When VZrSe4 (space group P2/m) is calculated with r2SCAN+rVV10, the volume is 23.0 A^3/atom.
When NiCo2Al3 (space group I4/mmm) is calculated with r2SCAN, the volume is 11.6 A^3/atom.